According to SevenNet-0 (machine-learned potential), InAlO$_{3}$ [R32, #155] (remark: without LO-TO splitting) has a top zone-centre optical mode of 639 cm⁻¹.
At the r2SCAN+D3(BJ) level, Mg$_{3}$As$_{2}$ [Pn$\bar{3}$m, #224] (remark: without LO-TO splitting) shows a top zone-centre optical mode of 374 cm⁻¹.
According to DFT-PBE, tetragonal perovskite PbTiO$_{3}$ ((001) in-plane biaxial strain of +1%) (remark: without LO-TO splitting) has a top zone-centre optical mode of 745 cm⁻¹. As measured, unstrained PbTiO3 (tetragonal, P4mm) has a highest zone-centre phonon of 794 cm⁻¹ (single crystal, A1(LO3) mode, Raman).
According to DFT (LDA), GaAl2As2Bi [P3m1] (remark: without LO-TO splitting) has a top zone-centre optical mode of 366 cm⁻¹.